Computed values

crystal; case; method; remark; ⁷¹Ga QCC (C_Q) [MHz]
InGaZnO4 (amorphous, low density, 5.24 g/cm³); "Ga atom (bonded to 3 O and 1 H; to 4 O without the defect; 1.74 Å from the defect) at an O vacancy holding two H (charge +2; as one H on metal and a hydroxyl; the missing O was bonded to 2 Ga and 2 Zn; nearest metals Ga at 1.8 Å, Ga at 1.9 Å, Zn at 2.6 Å, Zn at 3.4 Å and Zn at 3.6 Å)"; HSE06 on r²SCAN geometries; "such values missed their lab check; a learned potential made the glass; includes a lasting rearrangement of the glass"; 24.9